Computed values

MEAM (force field) gives a (101) slab of Ni$_8$Ti (I4/mmm) (12.7 Å film) a surface energy σ of 2.1 J m⁻².
mBEEF predicts that a (110) slab of InSbSn$_2$ (I-42d) (4.6 Å film) (remark: doubtful: it includes the strain energy of another functional's geometry) has a surface energy σ of 0.5 J m⁻².